Computed values

Task: estimate the r²SCAN+SOC result for electrons in Ba2GeO2S2 in P21/m.
Answer: (S²σ/τ)_max at T = 300 K 4.1 ×10¹⁰ W/(m K² s), (S²σ/τ)_max at T = 600 K 15 ×10¹⁰ W/(m K² s) and (S²σ/τ)_max at T = 900 K 29 ×10¹⁰ W/(m K² s)